LAK on r2SCAN geometries predicts that an O atom (bonded to 3 In and 1 Zn; 3.77 Å from the defect) at an O vacancy holding two H (charge +2; as one H on metal and a hydroxyl; the missing O was bonded to 2 In and 1 Ga; nearest metals Ga at 1.8 Å, In at 2.2 Å, In at 2.4 Å, Ga at 3.4 Å and Zn at 3.5 Å) in amorphous In-Ga-Zn-O (In:Ga:Zn = 3:1:2) (remark: such values missed their lab check; a learned potential made the glass; the sign means little, as η is near 1) has a C_Q(¹⁷O) of -2.87 MHz.

r2SCAN gives an O atom (bonded to 3 In; to 3 In and 1 Ga without the defect; 2.80 Å from the defect) at an O vacancy (charge 0; the missing O was bonded to 1 In and 2 Ga; nearest metals Ga at 1.4 Å, In at 1.9 Å, Ga at 2.0 Å, In at 3.5 Å and In at 3.6 Å) in amorphous In-Ga-Zn-O (In:Ga:Zn = 4:1:1) (remark: such values missed their lab check; a learned potential made the glass) a C_Q(¹⁷O) of 3.13 MHz and an asymmetry ηQ of the quadrupole coupling tensor of 0.68.

r2SCAN predicts that an O atom (neighbours In at 2.15 Å (which has 5 O), In at 2.16 Å (5 O), In at 2.30 Å (6 O), In at 2.33 Å (6 O); 1.95 Å from the defect) at an O vacancy (charge +2; the missing O was bonded to 4 In; nearest metals In at 2.0 Å, In at 2.2 Å, In at 2.3 Å, In at 3.0 Å and Ga at 3.2 Å) in amorphous In-Ga-O with In:Ga = 3:1 (remark: such values missed their lab check; a learned potential made the glass) has a C_Q(¹⁷O) of -2.82 MHz and an asymmetry ηQ of the quadrupole coupling tensor of 0.63.

HSE06 on r2SCAN geometries predicts that an O atom (bonded to 1 In, 1 Ga and 2 Zn; 3.59 Å from the defect) at an O vacancy holding one H (charge -1; as H on metal; the missing O was bonded to 1 In and 2 Ga; nearest metals Ga at 1.4 Å, In at 1.9 Å, Ga at 2.1 Å, In at 3.4 Å and Ga at 3.5 Å) in amorphous In-Ga-Zn-O (In:Ga:Zn = 1:4:1) (remark: such values missed their lab check; a learned potential made the glass; metals trap two of the electrons, and in HSE06 such forms are almost never as stable as charge +1) has a C_Q(¹⁷O) of -3.62 MHz.

HSE06 on r2SCAN geometries predicts that an O atom (bonded to 2 In and 1 Zn; 2.64 Å from the defect) at interstitial H (charge +1; as a hydroxyl; nearest metals Zn at 2.2 Å, Ga at 2.4 Å, In at 2.7 Å, Ga at 2.8 Å and In at 2.9 Å) in amorphous InGaZnO4 (remark: such values missed their lab check; a learned potential made the glass) has a C_Q(¹⁷O) of 4.38 MHz.

LAK on r2SCAN geometries predicts that an O atom (bonded to 1 In, 1 Ga and 1 Zn; to 2 In, 1 Ga and 1 Zn without the defect; 3.18 Å from the defect) at an O vacancy holding one H (charge -1; as H on metal; the missing O was bonded to 2 In, 1 Ga and 1 Zn; nearest metals In at 2.0 Å, Zn at 2.0 Å, Ga at 2.5 Å, In at 2.6 Å and Zn at 3.1 Å) in amorphous In-Ga-Zn-O (In:Ga:Zn = 1:3:6) (remark: such values missed their lab check; a learned potential made the glass; the structure isn't a minimum in HSE06; metals trap two of the electrons, and in HSE06 such forms are almost never as stable as charge +1; includes a lasting rearrangement of the glass; the sign means little, as η is near 1) has a C_Q(¹⁷O) of -3.55 MHz.

HSE06 on r2SCAN geometries predicts that an O atom (bonded to 1 Ga and 3 Zn; 2.82 Å from the defect) at an O vacancy holding one H (charge +1; as H on metal; the missing O was bonded to 2 Ga and 1 Zn; nearest metals Ga at 1.7 Å, Ga at 1.9 Å, Zn at 2.0 Å, In at 3.2 Å and Zn at 3.4 Å) in amorphous In-Ga-Zn-O (In:Ga:Zn = 1:1:2) (remark: such values missed their lab check; a learned potential made the glass) has a C_Q(¹⁷O) of 2.53 MHz.

r2SCAN predicts that an O atom (bonded to 4 Zn; 3.58 Å from the defect) at an O vacancy (charge 0; the missing O was bonded to 1 In and 3 Zn; nearest metals Zn at 1.7 Å, In at 1.9 Å, Zn at 2.1 Å, Zn at 2.4 Å and Zn at 3.2 Å) in amorphous In-Zn oxide (In:Zn = 1:3) (remark: such values missed their lab check; a learned potential made the glass; it may ionize in a larger cell) has a C_Q(¹⁷O) of 3.88 MHz and an asymmetry ηQ of the quadrupole coupling tensor of 0.03.

LAK on r2SCAN geometries gives an O atom (bonded to 3 Ga; to 2 Ga without the defect; 3.06 Å from the defect) at an O vacancy holding one H (charge -1; as H on metal; the missing O was bonded to 3 Ga; nearest metals Ga at 1.5 Å, Ga at 1.7 Å, Ga at 2.1 Å, Ga at 3.2 Å and Ga at 3.4 Å) in amorphous Ga-Zn-O with Ga:Zn = 5:1 (remark: such values missed their lab check; a learned potential made the glass; metals trap two of the electrons, and in HSE06 such forms are almost never as stable as charge +1) a C_Q(¹⁷O) of 5.33 MHz.

r2SCAN with semicore states gives an O atom (bonded to 1 In, 1 Ga and 1 Zn at 1.86 to 2.13 Å) in amorphous In-Ga-Zn-O (In:Ga:Zn = 5:1:3) (melt-quench model no. 4, without defects) (remark: such values missed their lab check; a learned potential made the glass) a C_Q(¹⁷O) of 4.71 MHz.

r2SCAN gives an O atom (bonded to 3 Ga; 3.10 Å from the defect) at an O vacancy (charge 0; the missing O was bonded to 3 Ga; nearest metals Ga at 1.5 Å, Ga at 1.7 Å, Ga at 2.5 Å, In at 3.0 Å and Ga at 3.3 Å) in amorphous In-Ga-O with In:Ga = 1:1 (remark: such values missed their lab check; a learned potential made the glass) a C_Q(¹⁷O) of 6.60 MHz and an asymmetry ηQ of the quadrupole coupling tensor of 0.55.

HSE06 on r2SCAN geometries predicts that an O atom (neighbours Ga at 1.87 Å (which has 4 O), Ga at 1.96 Å (4 O), In at 2.18 Å (5 O); 2.03 Å from the defect) at an O vacancy holding one H (charge +1; as H on metal; the missing O was bonded to 1 In, 2 Ga and 1 Zn; nearest metals Ga at 2.0 Å, Ga at 2.2 Å, Zn at 2.2 Å, In at 2.6 Å and Ga at 2.9 Å) in amorphous In-Ga-Zn-O (In:Ga:Zn = 2:3:1) (remark: such values missed their lab check; a learned potential made the glass; includes a lasting rearrangement of the glass) has a C_Q(¹⁷O) of 6.02 MHz and an asymmetry ηQ of the quadrupole coupling tensor of 0.24.

r2SCAN predicts that an O atom (bonded to 3 In and 1 Zn; 3.20 Å from the defect) at an O vacancy holding one H (charge +1; as H on metal; the missing O was bonded to 3 In and 1 Zn; nearest metals Zn at 2.1 Å, In at 2.1 Å, In at 2.6 Å, In at 3.1 Å and In at 3.2 Å) in amorphous In-Zn-O with In:Zn = 1:2 (remark: such values missed their lab check; a learned potential made the glass) has a C_Q(¹⁷O) of -1.52 MHz and an asymmetry ηQ of the quadrupole coupling tensor of 0.73.

r2SCAN predicts that an O atom (bonded to 1 In, 1 Ga and 2 Zn at 1.85 to 2.24 Å) in amorphous In-Ga-Zn-O (In:Ga:Zn = 4:2:3) (melt-quench model no. 5, without defects) (remark: such values missed their lab check; a learned potential made the glass) has a C_Q(¹⁷O) of -2.40 MHz and an asymmetry ηQ of the quadrupole coupling tensor of 0.52.

r2SCAN gives an O atom (bonded to 2 In and 1 Ga at 1.79 to 2.21 Å) in amorphous In-Ga-Zn-O (In:Ga:Zn = 1:2:1) (melt-quench model no. 3, without defects) (remark: such values missed their lab check; a learned potential made the glass) a C_Q(¹⁷O) of 3.95 MHz and an asymmetry ηQ of the quadrupole coupling tensor of 0.89.

LAK on r2SCAN geometries gives an O atom (bonded to 2 In and 2 Zn; 2.90 Å from the defect) at an O vacancy holding two H (charge 0; as two H on metals; the missing O was bonded to 4 In; nearest metals In at 2.1 Å, In at 2.2 Å, In at 2.2 Å, In at 2.3 Å and Zn at 3.5 Å) in amorphous In-Zn-O with In:Zn = 1:1 (remark: such values missed their lab check; a learned potential made the glass; the sign means little, as η is near 1) a C_Q(¹⁷O) of 3.45 MHz.